Simulation summary

Crystal & Space group & System & Method & Remark & Result \\
\hline
the gas-phase dissociation TiF4(AsH3)⁻ → TiF3(AsH3)⁻ + F & - & - & ωB97M-V//ωB97X-D3(BJ) & not checked against measurements & dissociation energy at 0 K 6.33 eV \\
the reaction SiCl3CH3* → CH3* + SiCl3* on Si-terminated PtSi(011) (axes b < a < c) & - & - & optB88-vdW//rev-vdW-DF2 & not checked against measurements & reaction energy (each species adsorbed separately) -1.22 eV \\
H-atom loss from the weakly bound gas-phase complex PH$_2$(NCO)⁻ to give PH(NCO)⁻ & - & - & ωB97M-V//ωB97X-D3(BJ) & not checked against measurements & dissociation energy at 0 K 1.91 eV \\
Si$_3$Ge (P-4m2) at a substitutional Te doping level of 1.5×10²¹/cm³ (12.5% of Ge positions) & - & ordered alloy, neutral dopants in a periodic supercell, undoped r2SCAN lattice parameters, without SOC & r2SCAN meta-GGA & the same calculation in HSE06 missed its lab check & computed change in the band gap (undoped host with as many electrons in jellium) -0.017 eV \\
non-crystalline InGaZnO$_4$ carrying 6.9 OH per nm² of surface & - & C atom (in C6H17N2OZr; bonded to 2 H, N and C; one of 2 alike) of the adsorbed product of the step O-Zr(NEtMe)3* + H2O → O-Zr(NEtMe)2(OH)* + HNEtMe (earlier: Zr(NEtMe)4 binds at O-H and loses NEtMe as HNEtMe), surface concentration Γ = 0.86 nm⁻² & r²SCAN ΔSCF on r²SCAN+rVV10 geometries & not checked against measurements; one small patch, and a learned potential made the glass; the surface is metastable, as it has a lower form; the product may have lower forms & core-level C 1s binding-energy shift (relative to C bonded to 2 H, N and C in gaseous Zr(NEtMe)4) -0.25 eV; initial-state part of the C 1s shift (relative to C bonded to 2 H, N and C in gaseous Zr(NEtMe)4) 0.47 eV; final-state (screening) part of the C 1s shift (relative to C bonded to 2 H, N and C in gaseous Zr(NEtMe)4) -0.72 eV \\
α-AlF3(11-20) & - & reaction Al(CH3)* + F* + CH4(g) → Al(CH3)2* + HF(g) at a top Al atom (originally bonded to 5 F), 1.39 nm² cell & rev-vdW-DF2//r²SCAN+rVV10 & not checked against measurements; a state may be metastable & reaction energy of the ligand's uptake 3.24 eV \\
non-crystalline SiO$_2$ with 4.1 surface OH groups per square nanometer & - & reaction O-[C3H9Si]* + MoO2Cl2 → O-MoO2Cl* + [C3H9Si]Cl at a full inhibitor layer of (dimethylamino)trimethylsilane (bound by SiMe3(NMe2) + H* → SiC3H9* + C2H7N; 2.8 per nm²), less one molecule per cell,, 1.45 nm² slab cell, gas phase at 10 Pa & transition-state theory on r²SCAN+rVV10 & not checked against measurements; one patch of a glass that a learned potential made; the slab has a lower form; with estimated vibrations & log10 of the prefactor of the reaction from the adsorbed state in s⁻¹ (400 °C) 13.2; log10 of the rate constant of the reaction from the adsorbed state in s⁻¹ (400 °C) 2.1 \\
LaNiP & #194 & crystal structure from r2SCAN & r2SCAN meta-GGA & - & ballistic conductance per area (across the (0001) plane) 0.152 ×10¹⁵ S/m²; ballistic conductance per area (across the (10-10) plane) 0.331 ×10¹⁵ S/m²; ballistic conductance per area (across the (11-20) plane) 0.331 ×10¹⁵ S/m²; ballistic conductance per area (across the (10-11) plane) 0.325 ×10¹⁵ S/m² \\
diamond cubic Si & #227 & H–O defect pair (H$_\text{i}$–O$_\text{i}$), net charge 0, electron spin 1/2, roughly Cs local symmetry & HSE06 hybrid DFT & this charge is never the stable one; probably depends on the cell's size & net spin on all the H atoms 0.06 electrons; net spin on all the O atoms 0.01 electrons; net spin on all the Si atoms 0.92 electrons \\
a-HfO$_2$ with 6.7 F/nm² & - & reaction F* + BuSH → SBu* + HF (BuSH = butanethiol), cell footprint 1.19 nm² & HSE06-D3(BJ)//r²SCAN+rVV10 & r2SCAN+rVV10 missed its lab check on barriers; one patch of a glass that a learned potential made; the slab has a lower form & transition-state energy (relative to the separated reactants) -0.13 eV \\
a regular Si-O bond near the interface of amorphous HfO2 on amorphous SiO2 & - & 1.3 Å into the amorphous SiO2 from interface 1, total charge 0, reaction: Si-O + H2O → Si-OH + H-O & RPBE & one path at one site in one model; not checked against measurements & energy of the initial state relative to the neutral site alone and H2O in the gas 0.37 eV; energy of the transition state relative to the neutral site alone and H2O in the gas 4.01 eV; energy of the final state relative to the neutral site alone and H2O in the gas 2.86 eV \\
the reaction CH3NC(CH3)NCH* → CH3NC(CH3)NC* + H* on Ru(0001) & - & - & rev-vdW-DF2 & not checked against measurements & reaction energy (each species adsorbed separately) -0.12 eV \\